We ran DFT-r2SCAN on the (110) Cs₂PtH₃F₃ surface in Fmm2, orthorhombic (thickness t = 9.3 Å) and found that its film thickness (nucleus to nucleus) is 8.665 Å and its shortest interatomic distance is 1.535 Å. When BaSrTi₂O₆ (BST50) in Fm-3m, cubic is calculated with PBEsol+U (remark: doubtful: the cell and its end members may not have kept one structure), the excess enthalpy over a mechanical mixture of I4/mcm SrTiO₃ and I4/mcm BaTiO₃ is 6.830 meV per atom. We ran DFT (LDA) on SrCaSn₂O₆ in Fm-3m, cubic (remark: doubtful) and found that its directionally averaged hole effective mass (harmonic mean) is 0.970 m0. We ran DFT-PBE on the (110) surface of ZnCl2 in I-42d (10.3 Å film) and found that its E_surf is 0.2 J/m2. When Ti₄V₄Mn₄FeCo₃ in I4mm, tetragonal is calculated with SevenNet-0 (machine-learned potential), the enthalpy of formation is -0.3 eV/atom. We ran revPBE on Na₄Ag₂SbAs in Amm2, orthorhombic (remark: doubtful) and found that its electron band mass is 0.21 m0. We ran vdW-DF-cx on the (001) surface of HfZr2CN2 in Immm (9.8 Å film) and found that its electronic density of states near the Fermi level (within about 0.2 eV) is 0.363 states/eV per atom. When the (11-20) surface of Au2Ge2Te5 in P-3m1 (4.2 Å film) is calculated with DFT-PBE, the mean nearest-neighbour distance is 2.716 Å, the film thickness (nucleus to nucleus) is 2.400 Å and the shortest interatomic distance is 2.695 Å. When the (001) Sc₂InN₃ surface in Immm, orthorhombic (thickness t = 14.5 Å) is calculated with PET-OMAD-S (machine-learned potential), the E_surf is 2.7 J/m2. We ran DFT-PBEsol on a neutral Al vacancy (4-fold site) in Bi2Al4O9 in Pbam (30-atom cell) and found that its total spin magnetic moment of the cell is 3 μB and its highest spin magnetic moment among all atomic sites is 0.551 μB. When the (001) ZrGaH₃ surface in Cmcm, orthorhombic (thickness t = 5.5 Å) is calculated with DFT (LDA), the work function is 4.5 eV. When the neutral vacancy (VSi) (site 1 of 3) in open-framework silicon (Si24) in Cmcm, orthorhombic (36 atoms/cell) is calculated with rSCAN (remark: doubtful: the moment doesn't fit the electron count, so bands are partly filled on this k-mesh), the total spin magnetic moment of the cell is 1.547 μB and the highest spin magnetic moment among all atomic sites is 0.220 μB.